DFT results

Task: estimate the mBEEF result for a neutral S vacancy (site 2 of 2) in AuSbS2 (space group P-1) (32-atom cell, from the pure elements) (remark: doubtful: it includes the strain energy of another functional's geometry).
Answer: defect formation energy 1.37 eV

Q: What does r²SCAN+D3(BJ)-ATM give for a V_H^{×} center in RbGaPH (space group P3m1, trigonal) (36-atom host supercell, chemical potentials taken from the elemental phases)?
A: The defect formation energy is 0.93 eV.

Task: estimate the DFT-PBEsol result for a V_Ni^{×} center (site 4 of 4) in YZr2Ni9 (space group P4/mmm, tetragonal) (48-atom host supercell, chemical potentials taken from the elemental phases).
Answer: defect formation energy 1.34 eV

Task: estimate the DFT-PBEsol result for a v_Rb^{×} center in RbVBr3 (space group P63/mmc, hexagonal) (30-atom host supercell, chemical potentials taken from the elemental phases).
Answer: defect formation energy 1.65 eV

Task: estimate the hybrid DFT (HSE06) result for a V_N^{×} center in Co3PdN (space group Pm-3m, cubic) (40-atom host supercell, chemical potentials taken from the elemental phases) (remark: doubtful: it includes the strain energy of another functional's geometry).
Answer: defect formation energy 0.78 eV

Task: estimate the MACE-MPA-0 (machine-learned potential) result for an Y_In^{×} center in YNi2In (space group P63/mmc, hexagonal) (32-atom host supercell, chemical potentials taken from the elemental phases).
Answer: defect formation energy 0.28 eV

Q: What does hybrid DFT (HSE06) give for a V_Ge^{×} center in RhAl6Ge2 (space group P31m, trigonal) (54-atom host supercell, chemical potentials taken from the elemental phases) (remark: doubtful: it includes the strain energy of another functional's geometry)?
A: The defect formation energy is 1.30 eV.

Q: What does DFT (LDA) give for a neutral Bi vacancy in Li2MgCdBi2 (space group P-4m2) (24-atom cell, from the pure elements) (remark: doubtful: it includes the strain energy of another functional's geometry)?
A: The defect formation energy is 2.39 eV.

Q: What does rVV10 give for a V_Se^{×} center (site 2 of 2) in Ga6Te3Se2S (space group Cm, monoclinic) (36-atom host supercell, chemical potentials taken from the elemental phases)?
A: The defect formation energy is 2.72 eV.

Q: What does rev-vdW-DF2 give for a Se_i^{×} center in Y6CSe5 (space group C2/m, monoclinic) (36-atom host supercell, chemical potentials taken from the elemental phases) (remark: doubtful: it includes the strain energy of another functional's geometry)?
A: The defect formation energy is 1.40 eV.

Task: estimate the DFT-PBEsol result for a V_H^{×} center in CaCdPH (space group P63mc, hexagonal) (32-atom host supercell, chemical potentials taken from the elemental phases).
Answer: defect formation energy 0.77 eV

Task: estimate the MS-B86bl result for a neutral Ga vacancy (next to 4 Au and 6 Cu) in Au3Cu7Ga4 (space group P-1) (28-atom cell, from the pure elements) (remark: doubtful: it includes the strain energy of another functional's geometry).
Answer: defect formation energy 1.19 eV

Q: What does DFT-PBEsol give for a neutral Ti vacancy in TiIrGe (space group P-62c) (36-atom cell, from the pure elements)?
A: The defect formation energy is 3.32 eV.

Q: What does DFT (r2SCAN) give for a N_i^{×} center in Y4GaN3 (space group P63/mmc, hexagonal) (48-atom host supercell, chemical potentials taken from the elemental phases)?
A: The defect formation energy is -0.06 eV.

Task: estimate the mBEEF result for a V_Sb^{×} center in Na2AgSbCl6 (space group R3, rhombohedral) (40-atom host supercell, chemical potentials taken from the elemental phases) (remark: doubtful: it includes the strain energy of another functional's geometry).
Answer: defect formation energy 3.76 eV

Task: estimate the SCAN+rVV10 result for a V_Ag^{×} center in AgSn4 (space group C2/m, monoclinic) (Sn-rich case, periodic cell with 30 atoms) (remark: doubtful: it includes the strain energy of another functional's geometry).
Answer: defect formation energy 0.60 eV